First-principles data

Task: estimate the DFT (r2SCAN) result for AlB (Cmcm, orthorhombic).
Answer: magnetic moment 0.0 μB/atom

Q: What does DFT (r2SCAN) give for HfBH (Cmcm, orthorhombic)?
A: The mass per unit volume is 11.16 g/cm³, the energy relative to the most stable decomposition products is 20 meV atom⁻¹, the cohesive energy E$_{c}$ is 5.75 eV per atom and the electronic density of states at the Fermi level N(E$_{F}$) is 0.12 per eV per atom.

Task: estimate the a learned potential, on a structure that the potential relaxed and DFT didn't result for PdPt$_{4}$Si (I4/mcm, tetragonal).
Answer: mean atomic volume of the structure optimised with a machine-learned potential and not with DFT 14.42 A^3/atom, MLFF formation energy E$_{form}$ of the MLFF-optimised structure without DFT re-optimisation -0.334 eV per atom and ML-potential decomposition energy (negative if stable, structure relaxed by the potential and not by DFT) 36 meV atom⁻¹

Task: estimate the HSE06 defect energies in mass action result for aluminum-doped 4H-SiC with a doping concentration of 10^20.7 cm⁻³, grown at 2200 °C and anion share 1.
Answer: base-10 logarithm of the hole concentration per cm³ 20.36, log₁₀ of the solubility C$_{sol}$ in cm⁻³ 20.30 and chemical potential excess over saturation 0.460 eV

Q: What does learned potential, on a structure that it relaxed and DFT didn't give for the (001) RhCu$_{2}$Be$_{2}$ surface (I4/mmm, tetragonal)?
A: The ΔE$_{ads}$ of H* (MLFF energy, MLFF-optimised geometry) is -0.01 eV, the ΔE$_{ads}$ of N* (MLFF energy, MLFF-optimised geometry) is -0.25 eV and the adsorption energy of H relative to that of N from a machine-learned potential (structures relaxed with the same potential) is 0.23 eV.

Task: estimate the r2SCAN+rVV10 result for Pd$_{5}$Pb$_{4}$ (P$\bar{3}$m1, trigonal).
Answer: magnetic moment 0.0 μB/atom

Task: estimate the VASP (RPBE) result for ruthenium (0001) with an overlayer of osmium (strain −0.4%, temperature 105 °C, pressure 5 Pa).
Answer: min. ΔE$_{ex}$ with the 2nd layer -0.20 eV, E$_{act}$ for O + H 1.52 eV, ΔE‡(OH + H) 0.91 eV and cleaning time (log10 of the value in seconds) 9.89

Q: What does DFT (r2SCAN) give for TlTi6S8 (P-3)?
A: The heat of formation is -1.6 eV per atom.